Cu8Ti(100) in I4/mmm (d_slab = 7.7 Å) was studied in HSEsol (remark: doubtful: it includes the strain energy of another functional's geometry), where its surface energy σ equals 1.70 J/m^2. Within HSE03+SOC, Tl2Na3Br5 in C2/m is found to have a calculated bandgap of 3.81 eV. Within r2SCAN+D3(BJ), ordered Hf0.5Zr0.5N(001) in Pmmn (d_slab = 16.3 Å) is found to have a near-Fermi-level density of states (DOS, window half-width ≈ 0.2 eV) of 0.302 states/eV per atom. Cu2AuLa in R3m was studied in MACE-MPA-0 (machine-learned potential), where its formation energy equals -0.37 eV atom⁻¹. In6N3PAs2 in P31m was studied in SevenNet-l3i5 (machine-learned potential), where its G_H equals 22.22 GPa, its Young's modulus (Voigt–Reuss–Hill average) equals 60.46 GPa, its elastic stiffness constant C11 equals 101.2 GPa, its elastic stiffness constant C12 equals 60.98 GPa, its elastic stiffness constant C13 equals 47.24 GPa and its elastic stiffness constant C33 equals 140.0 GPa. CuKS(001) in Pnma (d_slab = 6.2 Å) was studied in PBEsol+D3 (remark: doubtful: it includes the strain energy of another functional's geometry), where its surface energy σ equals 0.36 J/m^2. An aluminum substitutional (Al_Nb) in bcc niobium metal (site fraction 1/32) was studied in rev-vdW-DF2, where its near-Fermi-level density of states (DOS, window half-width ≈ 0.4 eV) equals 1.316 states/eV per atom. Cu2Ag3(101) in P4/mmm (d_slab = 11.1 Å) was studied in HSE06, where its workfunction equals 4.13 eV.